Computed values

With r²SCAN, we obtain for a neutral gold vacancy ($\mathrm{V_{Au}}$) in Sr$_{2}$Au [Pnnm, no. 58] (24-atom cell, Au-rich) a formation energy of 1.76 eV.

Calculations on neutral Va_Ce in Ce1 Ge2 Pd2 [I4/mmm] (supercell size: 25 atoms, reference: pure elements) with PBEsol yield a formation energy of 4.21 eV.

Calculations on a neutral germanium vacancy ($\mathrm{V_{Ge}}$) (site 3 of 3) in SnGe$_{3}$Si$_{10}$ [Cm, no. 8] (28-atom cell, from the pure elements) with PET-MAD-S 1.6 (machine-learned potential) yield a formation energy of 3.33 eV.

Calculations on a neutral Te vacancy in Sr4SbTe3 [Pm-3m] (32-atom cell, from the pure elements) with HSE06 (remark: doubtful: it includes the strain energy of another functional's geometry) yield a formation energy of 1.41 eV.

With r²SCAN, we obtain for a neutral Ni vacancy in Ti2CoNiSi2 [Pmc21] (24-atom cell, from the pure elements) a formation energy of 2.57 eV.

With PBEsol, we obtain for a neutral magnesium vacancy ($\mathrm{V_{Mg}}$) in MgGa$_{2}$ [Fd$\bar{3}$m, no. 227] (48-atom cell, Ga-rich) a formation energy of 0.56 eV.

With r²SCAN, we obtain for a neutral fluorine interstitial defect ($\mathrm{F_{i}}$) in GaAl$_{3}$P$_{2}$As$_{2}$ [R3m, no. 160] (32-atom cell, from the pure elements) a formation energy of -1.91 eV.

With WC, we obtain for a neutral Ga-on-Al antisite in MgGaAlSe3Te [P1] (35-atom cell, from the pure elements) (remark: doubtful: it includes the strain energy of another functional's geometry) a formation energy of 0.62 eV.

Calculations on a neutral Sb interstitial in In3Al3As4Sb2 [Cm] (36-atom cell, from the pure elements) with PET-OMAD-S (machine-learned potential) yield a formation energy of 2.62 eV.

With LDA, we obtain for a neutral arsenic vacancy ($\mathrm{V_{As}}$) in CuAu-ordered Ga$_{2}$AsSb [P$\bar{4}$m2, no. 115] (32-atom cell, from the pure elements) (remark: doubtful: it includes the strain energy of another functional's geometry) a formation energy of 3.37 eV.

Calculations on a neutral Ga vacancy (site 3 of 3) in Ga3Al5P8 [R3m] (48-atom cell, from the pure elements) with optB88-vdW (remark: doubtful: it includes the strain energy of another functional's geometry) yield a formation energy of 4.32 eV.

With r²SCAN, we obtain for a neutral nitrogen interstitial defect ($\mathrm{N_{i}}$) in IrAlO$_{4}$ [I4$_{1}$md, no. 109] (48-atom cell, from the pure elements) a formation energy of 5.02 eV.

Calculations on a neutral Ga-on-In antisite (site 1 of 6) in In6GaP6Sb [Cm] (42-atom cell, from the pure elements) with WC (remark: doubtful: it includes the strain energy of another functional's geometry) yield a formation energy of -0.24 eV.

With vdW-DF-cx, we obtain for a neutral gallium-on-antimony antisite defect ($\mathrm{Ga_{Sb}}$) (site 3 of 6) in InGa$_{5}$Sb$_{6}$ [P1, no. 1] (24-atom cell, from the pure elements) (remark: doubtful: it includes the strain energy of another functional's geometry) a formation energy of 0.73 eV.

With SevenNet-0 (machine-learned potential), we obtain for a neutral copper vacancy ($\mathrm{V_{Cu}}$) (site 3 of 3) in Sr$_{2}$LaCu$_{9}$ [C2/m, no. 12] (36-atom cell, from the pure elements) a formation energy of 0.72 eV.

With PBEsol, we obtain for a neutral Pd interstitial in Ba6PdAu2Ag [R3] (30-atom cell, from the pure elements) a formation energy of -0.70 eV.

Calculations on a neutral Ga interstitial in La8Ga2Si [P-1] (33-atom cell, from the pure elements) with HSE06 (remark: doubtful: it includes the strain energy of another functional's geometry) yield a formation energy of -0.72 eV.

With r²SCAN, we obtain for a neutral palladium vacancy ($\mathrm{V_{Pd}}$) (site 3 of 7) in Pd$_{13}$Sn$_{2}$ [P$\bar{1}$, no. 2] (30-atom cell, Pd-rich) a formation energy of 0.95 eV.

With PBEsol, we obtain for a neutral Co vacancy in CoPt6Ni5 [P4/mmm] (48-atom cell, from the pure elements) a formation energy of 1.22 eV.

Calculations on a neutral magnesium vacancy ($\mathrm{V_{Mg}}$) in Mg$_{2}$FeH$_{6}$ (dimagnesium iron hexahydride) [Fm$\bar{3}$m, no. 225] (36-atom cell, from the pure elements) with LDA (remark: doubtful: it includes the strain energy of another functional's geometry) yield a formation energy of 4.77 eV.

Calculations on a neutral nitrogen vacancy ($\mathrm{V_{N}}$) (next to 5 Mo and 1 Ti) in Ti$_{5}$Mo$_{3}$N$_{4}$ [Pmm2, no. 25] (24-atom cell, from the pure elements) with PBEsol yield a formation energy of 2.21 eV.

Calculations on a neutral antimony vacancy ($\mathrm{V_{Sb}}$) in Cs$_{4}$Rb$_{2}$SbBi [P$\bar{6}$m2, no. 187] (32-atom cell, from the pure elements) with r2SCAN+SOC (remark: doubtful: it includes the strain energy of another functional's geometry) yield a formation energy of 2.95 eV.

With PBEsol, we obtain for a neutral tin-on-selenium antisite defect ($\mathrm{Sn_{Se}}$) (next to 1 Ca and 5 Sn) in CaSn$_{3}$Se$_{4}$ [Cmmm, no. 65] (32-atom cell, from the pure elements) a formation energy of 2.24 eV.

With SevenNet-l3i5 (machine-learned potential), we obtain for a neutral hydrogen interstitial defect ($\mathrm{H_{i}}$) in KLaIn$_{2}$Cl$_{6}$ [R3, no. 146] (30-atom cell, from the pure elements) a formation energy of 0.85 eV.

Calculations on a neutral cesium vacancy ($\mathrm{V_{Cs}}$) in CsHg$_{2}$InTe$_{4}$ [I222, no. 23] (32-atom cell, from the pure elements) with PBEsol (remark: doubtful) yield a formation energy of 3.70 eV.

With vdW-DF3-opt2, we obtain for a neutral niobium vacancy ($\mathrm{V_{Nb}}$) (site 6 of 6) in Nb$_{4}$AsP$_{3}$ [Pmm2, no. 25] (32-atom cell, from the pure elements) (remark: doubtful: it includes the strain energy of another functional's geometry) a formation energy of 4.51 eV.

With r²SCAN, we obtain for a neutral chlorine vacancy ($\mathrm{V_{Cl}}$) (site 3 of 6) in Li$_{2}$AgMnCl$_{6}$ [P1, no. 1] (30-atom cell, from the pure elements) a formation energy of 1.24 eV.

With rev-vdW-DF2, we obtain for a neutral titanium vacancy ($\mathrm{V_{Ti}}$) (site 2 of 4) in HfTi$_{4}$Se$_{5}$Te$_{5}$ [P3m1, no. 156] (45-atom cell, from the pure elements) a formation energy of 5.71 eV.

With PET-OMat-S (machine-learned potential), we obtain for neutral Y_i in C1 Ga2 Mn2 Y1 [P4/mmm] (supercell size: 24 atoms, reference: pure elements) a formation energy of 7.29 eV.

With HSE06, we obtain for a neutral copper vacancy ($\mathrm{V_{Cu}}$) in cubic perovskite potassium trifluorocuprate(II) (40-atom cell, from the pure elements) (remark: doubtful: it includes the strain energy of another functional's geometry) a formation energy of 1.49 eV.

With HSE06, we obtain for a neutral native S interstitial (S_{i}) in SrCaY4S8 [R3m] (supercell size: 28 atoms, reference: pure elements) a formation energy of 0.55 eV.

Calculations on a neutral Se vacancy (site 2 of 3) in Ga4Se3Te3 [Cm] (30-atom cell, from the pure elements) with PET-OMat-S (machine-learned potential) yield a formation energy of 1.93 eV.